First-principles data

CrFeB₄ [P6/mmm, #191] was studied in MS-PBEl, where its computed band gap equals 0.00 eV.
Experimentally, GaS (β) has a band gap of 2.5 eV (indirect). Within MVS, GaS [P6₃/mmc, #194] (started as wurtzite) is found to have a computed band gap of 0.00 eV.
Within MS-B86bl, Nb₂Ti₃V₄ [P3̄m1, #164] (+1% biaxial strain in the (0001) plane) is found to have a computed band gap of 0.00 eV.
Within HSE06, NbMo3Co3 [P-6m2] (-2.25% uniaxial strain along [11-20]) is found to have a computed band gap of 0.00 eV.
Measurements on SnS (orthorhombic, Pnma) find a band gap of 1.09 eV (300 K, direct). Within HSE06, SnS [P63mc] is found to have a computed band gap of 1.13 eV.
CuBSSe [Cc, #9] (+0.8% biaxial strain in the (100) plane) was studied in r²SCAN, where its computed band gap equals 1.65 eV.
Within PBEsol+SOC, In₂PbFeCl₆ [R3̄, #148] (-0.8% uniaxial strain along [11-20]) is found to have a computed band gap of 0.00 eV.
NaNCO [R3m, #160] (at 4 GPa) was studied in GW (G0W0@PBE), where its computed band gap equals 7.75 eV.
CSi3 [Pmmn] was studied in GGA-PBEsol, where its computed band gap equals 0.00 eV.
Within HISS, LaCoIrAsP [C222, #21] is found to have a computed band gap of 0.00 eV.
CuInHf₂O₆ [R3, #146] was studied in r2SCAN+rVV10, where its computed band gap equals 1.36 eV.
Within LAK, AgMgPS2O2 [C2] is found to have a computed band gap of 2.76 eV.